Computed values

alpha-quartz SiO₂, O-site vacancy adjacent to Si-site Al, spin-polarized, total moment 0 μB at charge state +1 and 1 μB at charge state 0, not the lowest-energy structure but a metastable one at charge state +1 by HISS (remark: it has rearranged away from the named sites; one charge is never the lowest (negative U)) → mass-weighted displacement ΔQ between the charge states (+1/0) 9.67 amu^½ Å, largest displacement of an atom between the charge states (+1/0) 1.19 Å
monoclinic HfO₂, Hf-site Zr adjacent to Hf-site Ti, charge -2, spin 1, about C1 symmetry, nucleus: Ti with 7 O at 2.14 to 2.34 Å, part of the defect and with the most spin by HSE06 (remark: transition-metal guests' couplings missed their lab check; much of the isotropic part may be the PAW potential's error; the orbital term is left out, and may be large) → principal ⁴⁷Ti hyperfine value (smallest in size) 34.4 MHz, principal ⁴⁷Ti hyperfine value (middle in size) 41.1 MHz, principal ⁴⁷Ti hyperfine value (largest in size) 45.9 MHz, core-polarization part of the isotropic ⁴⁷Ti hyperfine coupling 49.7 MHz
reconstructed OH-terminated amorphous Al₂O₃ after addition of HF at 7.2 per nm², recoil ejection of AlF2 from the surface, AlF₂ given 11.28 eV along the outward surface normal as one unit, bound by 1 Al-O and 2 Al-F bonds, Al 1.99 Å beneath the top atom, 1.11 nm² cell, T = 0 K, one MD run, leaving fragment counted as the kicked atoms and any ligands that stayed on them, without those that detached by r2SCAN molecular dynamics (remark: may be off, as the trajectory didn't conserve energy well; a learned potential made the glass) → kinetic energy of the departing fragment along the normal (at 10.3 fs) 9.53 eV, kinetic energy of the departing fragment along the normal (at 19.3 fs) 7.28 eV, kinetic energy of the departing fragment along the normal (at 31.3 fs) 4.88 eV, kinetic energy of the departing fragment along the normal (at 46.3 fs) 2.98 eV, kinetic energy of the departing fragment along the normal (at 62.8 fs) 2.64 eV, kinetic energy of the departing fragment along the normal (at 82.3 fs) 1.85 eV